Q: What does r²SCAN give for a suspended (100)-oriented film, 0.47 nm in thickness, of molybdenum (Im-3m) (3 ML thick) (remark: this method missed its lab check on elements' work functions; magnetic here, unlike the bulk, perhaps spuriously)?
A: The work function is 3.86 eV.

Task: estimate the rev-vdW-DF2 result for layer of Si adatoms on the (10-11) surface of Ru (surface cell area 0.93 nm²).
Answer: eΦ at an adsorbate coverage of 1.1 per nm² 5.16 eV, average QTAIM (Bader) charge per adsorbate at 1.1 nm⁻² 0.39 e, eΦ at an adsorbate coverage of 4.3 per nm² 5.05 eV, average QTAIM (Bader) charge per adsorbate at 4.3 nm⁻² 0.38 e, eΦ at an adsorbate coverage of 7.6 per nm² 4.98 eV and average QTAIM (Bader) charge per adsorbate at 7.6 nm⁻² 0.35 e